Simulation summary

capacitor at V = 0 (film: wurtzite Al₀.₆₇Sc₀.₃₃N (0001), both electrodes: TiN (111) with Ti termination), 8 cation planes thick, ordered alloy with zigzag chains of the rarer cation, rock-salt TiN strained to fit the film, abrupt single-domain model, with Ru in place of the metal of the electrode's first plane at its top interface, polarized away from the top interface by RPBE on r²SCAN+rVV10 geometries (remark: not checked against measurements; the electrode is strained by up to 5.6%; an electrode reconstructed) => change in the top-interface n-type Schottky barrier height relative to the unmodified interface 0.86 eV